Computed values

- Ti3SnO (Pm-3m): r²SCAN+rVV10 bulk modulus 143 GPa